## LaMnAs (P4/nmm, tetragonal)
SevenNet-0 (machine-learned potential) results
bulk modulus: 50 GPa

## GaAl5P3As3 (P3m1, trigonal)
PET-OMAD-S (machine-learned potential) results
bulk modulus: 75 GPa

## Al4AsP3 (P-43m)
RPBE results
bulk modulus: 75 GPa

## Li3GaAl2O6 (C2/m)
SevenNet-0 (machine-learned potential) results
bulk modulus: 126 GPa